First-principles data

Compound & Symmetry & System & Method & Remark & Isotropic hyperfine parameter a for zirconium-91 [MHz] \\
\hline
monoclinic ZrO2 & P21/c & Cl on O's site next to Nb on Zr's site, charge +1, spin 1/2, on the O site with 3 Zr at a mean 2.09 Å, about C1 symmetry, nucleus: Zr with 7 O at 2.04 to 2.26 Å, 3.35 Å from the atom with the most spin & HSE06 & hardly checked against measurements for such a metal; the isotropic part is numerically unsure by about 3 MHz; the isotropic part lacks core polarization & -11.9 \\
HfZrO4 & Pc & Si on Hf's site next to Si on Hf's site, polar orthorhombic phase, Hf and Zr in alternate (001) planes, charge +1, spin 1/2, about C1 symmetry, nucleus: Zr with 7 O at 2.05 to 2.66 Å, 2.66 Å from the atom with the most spin & PBEsol on HSE06 geometries & a lower, rearranged state exists; the isotropic part is numerically unsure by about 3 MHz; the isotropic part lacks core polarization & 2.17 \\